Simulation summary

r²SCAN with HSE06 band edges predicts that Ru on Sc's site in cubic Sc2O3 (Ia-3) (on the 8a site with 6 O neighbours at a mean 2.12 Å) (remark: less sure for a partly filled d or f shell; the host's gap may be too narrow) has a charge-state transition level (+2/+1) referenced to the VBM of 1.96 eV, a charge-state transition level (+2/+1) under the CBM of 3.73 eV, a charge-state transition level (+1/0) referenced to the VBM of 2.91 eV, a donor ionization energy (+1/0) of 2.78 eV, an acceptor ionization energy (0/-1) of 3.69 eV and a charge-state transition level (0/-1) under the CBM of 2.00 eV.